Calculated properties

Within DFT (LDA), PtMn3N (R-3m) is found to have a density of states within about 0.4 eV of the Fermi energy of 1.290 states/eV per atom and a highest spin magnetic moment among all atomic sites of 1.603 Bohr magnetons.

Within MACE-MPA-0 (machine-learned potential), Ru6Ta5Ti (P2/m) (remark: without LO-TO splitting) is found to have a maximum zone-center phonon frequency (no LO-TO splitting) of 252 cm^-1.

Within PBE+D3(BJ), ReMoS2Te2 (P3m1) (-2% biaxial strain in the (0001) plane) is found to have an a-axis length of 3.212 Å, a cell length c of 13.00 Å, a theoretical density of 8.598 g cm⁻³, an average distance from each atom to its closest neighbor of 2.496 Å, a shortest bond length from Mo to its first coordination sphere of 2.392 Å and a maximum first-shell Mo–neighbour separation r_max of 2.700 Å.

Within RPBE, TiZrSr2O6 (Fm-3m) (-3% axial strain along [001] at fixed cross-section) is found to have a calculated energy band gap of 2.47 eV.

LiFeS2O8 (C2/m) (+1.5% biaxial strain in the (100) plane, other dimensions held) was studied in DFT-PBEsol, where its net magnetic moment μ equals 0.42 μ_B/atom.

MoN (I4/mmm) was studied in DFT-PBEsol, where its density of states within about 0.2 eV of the Fermi energy equals 0.470 states/eV per atom.

Within DFT (r2SCAN), hcp Co (P63/mmc) is found to have a net magnetic moment μ of 1.75 μ_B/atom. In experiments on Co (P63/mmc), the saturation moment per atom is 1.715 μB (extrapolated to 0 K).

CdInGaO4 (Imma) was studied in DFT-PBE, where its E_f equals -1.53 eV atom⁻¹.